rhombohedral PdRu₂Y₄ (R-3m, No. 166) was studied in r²SCAN, where its ruthenium electric field gradient (Vzz) equals -0.13 ×10²¹ V/m², its η of the EFG at Ru equals 0.00, its magnitude of e²qQ/h at the Ru site equals 1.44 MHz, its highest-frequency Ru NQR line equals 0.433 MHz, its palladium electric field gradient (Vzz) equals 0.32 ×10²¹ V/m² and its η of the EFG at Pd equals 0.00.
TlCuHfSeS2 (Cmcm) was studied in r²SCAN, where its sulfur electric field gradient (Vzz) equals 2.71 ×10²¹ V/m², its η of the EFG at S equals 0.26, its magnitude of e²qQ/h at the S site equals 4.54 MHz and its highest-frequency S NQR line equals 2.30 MHz.
Within r2SCAN+rVV10, rhombohedral VPd₃Te₄ (R3m, No. 160) is found to have a palladium electric field gradient (Vzz) of -5.46 ×10²¹ V/m², a η of the EFG at Pd of 0.92, a magnitude of e²qQ/h at the Pd site of 87.1 MHz, a highest-frequency Pd NQR line of 23.4 MHz, a vanadium electric field gradient (Vzz) of -3.60 ×10²¹ V/m² and a η of the EFG at V of 0.00.
orthorhombic ordered Ba₀.₁₂₅Sr₀.₆₂₅Ca₀.₂₅ (Pbam, No. 55) was studied in r²SCAN, where its barium electric field gradient (Vzz) equals 1.50 ×10²¹ V/m², its η of the EFG at Ba equals 0.65, its magnitude of e²qQ/h at the Ba site equals 8.56 MHz, its highest-frequency Ba NQR line equals 4.57 MHz, its calcium electric field gradient (Vzz) equals -0.19 ×10²¹ V/m² and its η of the EFG at Ca equals 0.16.
orthorhombic AlFeMn₂ (Pmmm, No. 47) was studied in r²SCAN, where its iron electric field gradient (Vzz) equals -3.24 ×10²¹ V/m², its η of the EFG at Fe equals 0.36, its aluminum electric field gradient (Vzz) equals 0.28 ×10²¹ V/m², its η of the EFG at Al equals 0.96, its magnitude of e²qQ/h at the Al site equals 0.993 MHz and its highest-frequency Al NQR line equals 0.264 MHz.
monoclinic UCaNa₂Cl₈ (P2/m, No. 10) was studied in r2SCAN+U, where its sodium electric field gradient (Vzz) equals 0.71 ×10²¹ V/m², its η of the EFG at Na equals 0.01, its magnitude of e²qQ/h at the Na site equals 1.78 MHz, its highest-frequency Na NQR line equals 0.891 MHz, its calcium electric field gradient (Vzz) equals -4.68 ×10²¹ V/m² and its η of the EFG at Ca equals 0.34.
monoclinic Mo₂Y₂Ge₂C (C2/m, No. 12) was studied in r²SCAN, where its germanium electric field gradient (Vzz) equals 8.69 ×10²¹ V/m², its η of the EFG at Ge equals 0.30, its magnitude of e²qQ/h at the Ge site equals 41.2 MHz, its highest-frequency Ge NQR line equals 6.81 MHz, its carbon electric field gradient (Vzz) equals -3.06 ×10²¹ V/m² and its η of the EFG at C equals 0.48.
tetragonal PdIrRhNi (P4mm, No. 99) was studied in r²SCAN, where its nickel electric field gradient (Vzz) equals 2.13 ×10²¹ V/m², its η of the EFG at Ni equals 0.00, its magnitude of e²qQ/h at the Ni site equals 8.36 MHz, its highest-frequency Ni NQR line equals 4.18 MHz, its rhodium electric field gradient (Vzz) equals -1.50 ×10²¹ V/m² and its η of the EFG at Rh equals 0.00.
tetragonal RhCrV₂ (P4/mmm, No. 123) was studied in r²SCAN, where its vanadium electric field gradient (Vzz) equals 0.35 ×10²¹ V/m², its η of the EFG at V equals 0.00, its magnitude of e²qQ/h at the V site equals 0.435 MHz, its highest-frequency V NQR line equals 0.093 MHz, its chromium electric field gradient (Vzz) equals 2.20 ×10²¹ V/m² and its η of the EFG at Cr equals 0.00.
tetragonal Ir₄BaSi₄ (I4/m, No. 87) was studied in r²SCAN, where its barium electric field gradient (Vzz) equals 6.37 ×10²¹ V/m², its η of the EFG at Ba equals 0.00, its magnitude of e²qQ/h at the Ba site equals 36.3 MHz, its highest-frequency Ba NQR line equals 18.2 MHz, its silicon electric field gradient (Vzz) equals 4.47 ×10²¹ V/m² and its η of the EFG at Si equals 0.83.
Within r²SCAN, BaAgGe2 (Cmcm) is found to have a barium electric field gradient (Vzz) of -5.49 ×10²¹ V/m², a η of the EFG at Ba of 0.12, a magnitude of e²qQ/h at the Ba site of 31.3 MHz, a highest-frequency Ba NQR line of 15.7 MHz, a silver electric field gradient (Vzz) of 15.8 ×10²¹ V/m² and a η of the EFG at Ag of 0.58.
monoclinic Sr₆Ge₂NS (P2₁/c, No. 14) was studied in r2SCAN+rVV10, where its germanium electric field gradient (Vzz) equals -4.73 ×10²¹ V/m², its η of the EFG at Ge equals 0.92, its magnitude of e²qQ/h at the Ge site equals 22.4 MHz, its highest-frequency Ge NQR line equals 3.47 MHz, its nitrogen electric field gradient (Vzz) equals 0.51 ×10²¹ V/m² and its η of the EFG at N equals 0.83.
Within r²SCAN, tetragonal Y₄La₂Ge₃O₂ (I4/mmm, No. 139) is found to have an oxygen electric field gradient (Vzz) of 0.72 ×10²¹ V/m², a η of the EFG at O of 0.00, a magnitude of e²qQ/h at the O site of 0.443 MHz and a highest-frequency O NQR line of 0.133 MHz.
tetragonal La₄SiBi₂ (I-42d, No. 122) was studied in r2SCAN+rVV10, where its bismuth electric field gradient (Vzz) equals -16.2 ×10²¹ V/m², its η of the EFG at Bi equals 0.79, its magnitude of e²qQ/h at the Bi site equals 165 MHz and its highest-frequency Bi NQR line equals 26.1 MHz.
Nb4C2BiAs (P-6m2) was studied in r²SCAN, where its arsenic electric field gradient (Vzz) equals -3.95 ×10²¹ V/m², its η of the EFG at As equals 0.00, its magnitude of e²qQ/h at the As site equals 29.7 MHz and its highest-frequency As NQR line equals 14.8 MHz.
tetragonal PdMoHf₆ (I4/mmm, No. 139) was studied in r²SCAN, where its molybdenum electric field gradient (Vzz) equals -5.34 ×10²¹ V/m², its η of the EFG at Mo equals 0.00, its magnitude of e²qQ/h at the Mo site equals 2.84 MHz, its highest-frequency Mo NQR line equals 0.853 MHz, its palladium electric field gradient (Vzz) equals 4.21 ×10²¹ V/m² and its η of the EFG at Pd equals 0.00.
Sc2MnSi2 (P4/mbm) was studied in r²SCAN, where its scandium electric field gradient (Vzz) equals 0.66 ×10²¹ V/m², its η of the EFG at Sc equals 0.94, its magnitude of e²qQ/h at the Sc site equals 3.53 MHz, its highest-frequency Sc NQR line equals 0.684 MHz, its manganese electric field gradient (Vzz) equals 4.31 ×10²¹ V/m² and its η of the EFG at Mn equals 0.00.
Within r²SCAN, cubic PdNi₂S₄ (Fd-3m, No. 227) is found to have a nickel electric field gradient (Vzz) of -1.36 ×10²¹ V/m², a η of the EFG at Ni of 0.00, a magnitude of e²qQ/h at the Ni site of 5.31 MHz, a highest-frequency Ni NQR line of 2.66 MHz, a palladium electric field gradient (Vzz) of 0.00 ×10²¹ V/m² and a sulfur electric field gradient (Vzz) of 1.62 ×10²¹ V/m².
Within r²SCAN, La11Rh4Ga9 (Cmmm) is found to have a rhodium electric field gradient (Vzz) of 16.1 ×10²¹ V/m² and a η of the EFG at Rh of 0.66.
hexagonal Rh₆NbZr (P6₃/mmc, No. 194) was studied in r²SCAN, where its zirconium electric field gradient (Vzz) equals -0.71 ×10²¹ V/m², its η of the EFG at Zr equals 0.00, its magnitude of e²qQ/h at the Zr site equals 3.02 MHz, its highest-frequency Zr NQR line equals 0.905 MHz, its niobium electric field gradient (Vzz) equals -2.79 ×10²¹ V/m² and its η of the EFG at Nb equals 0.00.
orthorhombic Cu₂Yb (Imma, No. 74) was studied in r²SCAN, where its copper electric field gradient (Vzz) equals 2.66 ×10²¹ V/m², its η of the EFG at Cu equals 0.43, its magnitude of e²qQ/h at the Cu site equals 14.2 MHz and its highest-frequency Cu NQR line equals 7.29 MHz.
Within r²SCAN, orthorhombic In₉Pd₄Sc₁₁ (Cmmm, No. 65) is found to have a palladium electric field gradient (Vzz) of 9.00 ×10²¹ V/m², a η of the EFG at Pd of 0.63, a magnitude of e²qQ/h at the Pd site of 144 MHz and a highest-frequency Pd NQR line of 40.4 MHz.
Within r²SCAN, tetragonal AgCu₂La₅ (I4/mcm, No. 140) is found to have a copper electric field gradient (Vzz) of 5.38 ×10²¹ V/m², a η of the EFG at Cu of 0.20, a magnitude of e²qQ/h at the Cu site of 28.6 MHz, a highest-frequency Cu NQR line of 14.4 MHz, a silver electric field gradient (Vzz) of -7.02 ×10²¹ V/m² and a η of the EFG at Ag of 0.00.
tetragonal AlInBeS₄ (I-4, No. 82) was studied in r²SCAN, where its beryllium electric field gradient (Vzz) equals -0.016 ×10²¹ V/m², its η of the EFG at Be equals 0.00, its magnitude of e²qQ/h at the Be site equals 0.020 MHz, its highest-frequency Be NQR line equals 0.010 MHz, its indium electric field gradient (Vzz) equals 3.76 ×10²¹ V/m² and its η of the EFG at In equals 0.00.